First-principles data

When trigonal TiSiC₂ in P3m1, No. 156 is calculated with PET-OMat-S (machine-learned potential), the lowest zone-center optical phonon frequency (negative if imaginary) is 190.9 cm-1.